{"compound": "LiBiCu2O4", "space_group": "P4/nmm", "method": "r2SCAN+U", "electrons per atom (filled shells, Bi 6s)": 1.6, "band centre from the valence band top (filled shells, Bi 6s) [eV]": -8.90, "electrons per atom (filled shells, Bi 6p)": 1.6, "band centre from the valence band top (filled shells, Bi 6p) [eV]": -3.57, "electrons per atom (filled shells, Cu 3d)": 9.2, "band centre from the valence band top (filled shells, Cu 3d) [eV]": -3.87}